Simulation summary

Calculations on the 13 O atoms (those within 4 Å of the defect) at an O vacancy (charge +2; the missing O was bonded to 2 Ga and 1 Zn; nearest metals Ga at 1.9 Å, Ga at 2.0 Å, Zn at 2.0 Å, Zn at 3.2 Å and Ga at 3.3 Å) in a-Ga-Zn-O (cation ratio Ga:Zn = 2:1) with r2SCAN meta-GGA (remark: not checked against measurements; a learned potential made the glass; includes a lasting rearrangement of the glass; without the cell's charged background, about 0.2 eV higher per unit of positive charge) yield an initial-state contribution to the mean oxygen 1s binding-energy shift from the same atoms in the absence of the defect of -0.03 eV.
Calculations on the 90 O atoms in a-In–Ga–Zn–O with cation ratio In:Ga:Zn = 2:1:3 (no defects, quench #3) with r2SCAN meta-GGA (remark: not checked against measurements; a learned potential made the glass) yield an initial-state contribution to the oxygen 1s binding-energy shift, averaged over the 8 sites bonded to 2 gallium and 1 zinc atoms and referenced to the average of all oxygen sites of 0.08 eV, an initial-state contribution to the oxygen 1s binding-energy shift, averaged over the 4 sites bonded to 1 gallium and 3 zinc atoms and referenced to the average of all oxygen sites of 0.30 eV, an initial-state contribution to the oxygen 1s binding-energy shift, averaged over the 4 sites bonded to 2 indium and 1 gallium atoms and referenced to the average of all oxygen sites of 0.07 eV, a mean deviation of the initial-state 1s binding energy from the all-oxygen average for the 11 oxygen atoms bonded to 2 In, 1 Ga and 1 Zn of 0.03 eV, an initial-state contribution to the oxygen 1s binding-energy shift, averaged over the 8 sites bonded to 2 indium and 1 zinc atoms and referenced to the average of all oxygen sites of -0.32 eV and an initial-state contribution to the oxygen 1s binding-energy shift, averaged over the 15 sites bonded to 2 indium and 2 zinc atoms and referenced to the average of all oxygen sites of -0.06 eV.
Calculations on the 14 O atoms (those within 4 Å of the defect) at interstitial H (charge -1; as H on metal; nearest metals In at 1.9 Å, In at 2.0 Å, Ga at 3.2 Å, Ga at 3.2 Å and In at 3.5 Å) in a-In-Ga-O (cation ratio In:Ga = 1:2) with r2SCAN meta-GGA (remark: not checked against measurements; a learned potential made the glass; usually not the lowest form at this charge; includes a lasting rearrangement of the glass; without the cell's charged background, about 0.2 eV higher per unit of positive charge) yield an initial-state contribution to the mean oxygen 1s binding-energy shift from the same atoms in the absence of the defect of 0.09 eV.
Calculations on the 12 non-hydroxyl O atoms (those within 4 Å of the defect) at interstitial H (charge +1; as a hydroxyl; nearest metals Ga at 2.3 Å, Ga at 2.6 Å, In at 2.8 Å, Zn at 2.9 Å and In at 3.0 Å) in amorphous InGaZnO4 (cooled at 3 K/ps) with r2SCAN meta-GGA (remark: not checked against measurements; a learned potential made the glass; includes a lasting rearrangement of the glass; without the cell's charged background, about 0.2 eV higher per unit of positive charge) yield an initial-state contribution to the mean oxygen 1s binding-energy shift from the same atoms in the absence of the defect of -0.07 eV.
Calculations on the 102 O atoms in a-In-Zn-O (cation ratio In:Zn = 5:1) (no defects, quench #4) with r2SCAN meta-GGA (remark: not checked against measurements; a learned potential made the glass) yield an initial-state contribution to the oxygen 1s binding-energy shift, averaged over the 8 sites bonded to 2 indium and 1 zinc atoms and referenced to the average of all oxygen sites of -0.23 eV, an initial-state contribution to the oxygen 1s binding-energy shift, averaged over the 9 sites bonded to 2 indium and 2 zinc atoms and referenced to the average of all oxygen sites of -0.14 eV, a mean initial-state 1s binding energy of the 18 O atoms bound to 3 In minus that of all O atoms of -0.20 eV, an initial-state contribution to the oxygen 1s binding-energy shift, averaged over the 25 sites bonded to 3 indium and 1 zinc atoms and referenced to the average of all oxygen sites of 0.06 eV and a mean initial-state 1s binding energy of the 40 O atoms bound to 4 In minus that of all O atoms of 0.12 eV.
With r2SCAN meta-GGA, we obtain for the 16 O atoms (those within 4 Å of the defect) at an O vacancy holding one H (charge -1; as H on metal; the missing O was bonded to 2 In and 2 Zn; nearest metals Zn at 1.8 Å, In at 1.9 Å, In at 1.9 Å, Zn at 2.5 Å and Zn at 3.1 Å) in a-In–Ga–Zn–O with cation ratio In:Ga:Zn = 5:1:6 (remark: not checked against measurements; a learned potential made the glass; the structure isn't a minimum in HSE06; metals trap two of the electrons, and in HSE06 such forms are almost never as stable as charge +1; without the cell's charged background, about 0.2 eV higher per unit of positive charge) an initial-state contribution to the mean oxygen 1s binding-energy shift from the same atoms in the absence of the defect of 0.04 eV.
With r2SCAN meta-GGA, we obtain for the 13 O atoms (those within 4 Å of the defect) at an O vacancy holding one H (charge -1; as H on metal; the missing O was bonded to 2 In and 2 Zn; nearest metals Zn at 1.9 Å, In at 2.1 Å, Zn at 2.4 Å, In at 2.5 Å and Zn at 2.9 Å) in amorphous In-Zn oxide (In:Zn = 1:2) (remark: not checked against measurements; a learned potential made the glass; it may ionize in a larger cell; metals trap two of the electrons, and in HSE06 such forms are almost never as stable as charge +1; includes a lasting rearrangement of the glass; without the cell's charged background, about 0.2 eV higher per unit of positive charge) an initial-state contribution to the mean oxygen 1s binding-energy shift from the same atoms in the absence of the defect of 0.00 eV.
Calculations on the 13 non-hydroxyl O atoms (those within 4 Å of the defect) at interstitial H (charge +1; as a hydroxyl; nearest metals In at 2.5 Å, Zn at 2.5 Å, In at 2.6 Å, In at 2.8 Å and In at 3.0 Å) in a-In–Ga–Zn–O with cation ratio In:Ga:Zn = 4:1:1 with r2SCAN meta-GGA (remark: not checked against measurements; a learned potential made the glass; without the cell's charged background, about 0.2 eV higher per unit of positive charge) yield an initial-state contribution to the mean oxygen 1s binding-energy shift from the same atoms in the absence of the defect of 0.10 eV.
Calculations on the 18 O atoms (those within 4 Å of the defect) at an O vacancy with one H 2.3 Å away (charge -1; as H on metal; the missing O was bonded to 1 In and 3 Zn; the metals nearest to the vacant site are In at 1.9 Å, Zn at 2.0 Å, Zn at 2.2 Å, Zn at 2.2 Å and In at 3.0 Å) in a-In-Zn-O (cation ratio In:Zn = 1:1) with r2SCAN meta-GGA (remark: not checked against measurements; a learned potential made the glass; it may ionize in a larger cell; metals trap two of the electrons, and in HSE06 such forms are almost never as stable as charge +1; without the cell's charged background, about 0.2 eV higher per unit of positive charge) yield an initial-state contribution to the mean oxygen 1s binding-energy shift from the same atoms in the absence of the defect of -0.07 eV.
With r2SCAN meta-GGA, we obtain for the 13 O atoms (those within 4 Å of the defect) at an O vacancy (charge +2; the missing O was bonded to 1 In and 2 Ga; nearest metals Ga at 1.8 Å, In at 1.9 Å, Ga at 2.9 Å, Ga at 3.2 Å and In at 3.7 Å) in a-In-Ga-O (cation ratio In:Ga = 1:1) (remark: not checked against measurements; a learned potential made the glass; without the cell's charged background, about 0.2 eV higher per unit of positive charge) an initial-state contribution to the mean oxygen 1s binding-energy shift from the same atoms in the absence of the defect of 0.07 eV.
Calculations on the 19 O atoms (those within 4 Å of the defect) at an O vacancy with one H 2.9 Å away (charge -1; as H on metal; the missing O was bonded to 1 In, 1 Ga and 2 Zn; the metals nearest to the vacant site are Ga at 1.7 Å, In at 1.9 Å, Zn at 2.2 Å, Zn at 2.3 Å and In at 3.6 Å) in a-In–Ga–Zn–O with cation ratio In:Ga:Zn = 3:2:1 with r2SCAN meta-GGA (remark: not checked against measurements; a learned potential made the glass; it may ionize in a larger cell; metals trap two of the electrons, and in HSE06 such forms are almost never as stable as charge +1; without the cell's charged background, about 0.2 eV higher per unit of positive charge) yield an initial-state contribution to the mean oxygen 1s binding-energy shift from the same atoms in the absence of the defect of -0.11 eV.
Calculations on the 12 non-hydroxyl O atoms (those within 4 Å of the defect) at interstitial H (charge -1; as a hydroxyl; nearest metals Zn at 2.4 Å, Zn at 2.6 Å, Zn at 2.7 Å, Zn at 2.7 Å and Zn at 2.7 Å) in a-Ga-Zn-O (cation ratio Ga:Zn = 1:5) with r2SCAN meta-GGA (remark: not checked against measurements; a learned potential made the glass; metals trap two of the electrons, and in HSE06 such forms are almost never as stable as charge +1; includes a lasting rearrangement of the glass; without the cell's charged background, about 0.2 eV higher per unit of positive charge) yield an initial-state contribution to the mean oxygen 1s binding-energy shift from the same atoms in the absence of the defect of -0.13 eV.
With r2SCAN meta-GGA, we obtain for the 21 non-hydroxyl O atoms (those within 4 Å of the defect) at an O vacancy holding two H (charge +2; as one H on metal and a hydroxyl; the missing O was bonded to 2 Ga and 1 Zn; nearest metals Ga at 1.8 Å, Ga at 1.9 Å, Zn at 2.6 Å, Zn at 3.2 Å and Ga at 3.4 Å) in a-In–Ga–Zn–O with cation ratio In:Ga:Zn = 1:3:6 (remark: not checked against measurements; a learned potential made the glass; without the cell's charged background, about 0.2 eV higher per unit of positive charge) an initial-state contribution to the mean oxygen 1s binding-energy shift from the same atoms in the absence of the defect of 0.20 eV.
Calculations on the 12 O atoms (those within 4 Å of the defect) at an O vacancy holding one H (charge -1; as H on metal; the missing O was bonded to 2 In and 2 Ga; nearest metals Ga at 1.8 Å, In at 2.3 Å, In at 2.6 Å, Ga at 3.4 Å and Ga at 3.5 Å) in amorphous In-Ga oxide (In:Ga = 3:1) with r2SCAN meta-GGA (remark: not checked against measurements; a learned potential made the glass; the structure isn't a minimum in HSE06; it may ionize in a larger cell; metals trap two of the electrons, and in HSE06 such forms are almost never as stable as charge +1; includes a lasting rearrangement of the glass; without the cell's charged background, about 0.2 eV higher per unit of positive charge) yield an initial-state contribution to the mean oxygen 1s binding-energy shift from the same atoms in the absence of the defect of 0.02 eV.
Calculations on the 10 non-hydroxyl O atoms (those within 4 Å of the defect) at interstitial H (charge -1; as a hydroxyl; nearest metals Zn at 2.5 Å, Zn at 2.6 Å, Zn at 2.7 Å, Zn at 2.7 Å and In at 2.9 Å) in a-In-Zn-O (cation ratio In:Zn = 1:3) with r2SCAN meta-GGA (remark: not checked against measurements; a learned potential made the glass; it may ionize in a larger cell; metals trap two of the electrons, and in HSE06 such forms are almost never as stable as charge +1; includes a lasting rearrangement of the glass; without the cell's charged background, about 0.2 eV higher per unit of positive charge) yield an initial-state contribution to the mean oxygen 1s binding-energy shift from the same atoms in the absence of the defect of -0.06 eV.
With r2SCAN meta-GGA, we obtain for the 108 O atoms in a-In-Ga-O (cation ratio In:Ga = 2:1) (no defects, quench #8) (remark: not checked against measurements; a learned potential made the glass) an initial-state contribution to the oxygen 1s binding-energy shift, averaged over the 22 sites bonded to 2 indium and 1 gallium atoms and referenced to the average of all oxygen sites of -0.23 eV, an initial-state contribution to the oxygen 1s binding-energy shift, averaged over the 15 sites bonded to 2 indium and 2 gallium atoms and referenced to the average of all oxygen sites of 0.32 eV, a mean initial-state 1s binding energy of the 9 O atoms bound to 3 In minus that of all O atoms of -0.37 eV, an initial-state contribution to the oxygen 1s binding-energy shift, averaged over the 31 sites bonded to 3 indium and 1 gallium atoms and referenced to the average of all oxygen sites of 0.12 eV, a mean initial-state 1s binding energy of the 17 O atoms bound to 4 In minus that of all O atoms of -0.01 eV and an initial-state contribution to the oxygen 1s binding-energy shift, averaged over the 11 sites bonded to 1 indium and 2 gallium atoms and referenced to the average of all oxygen sites of -0.07 eV.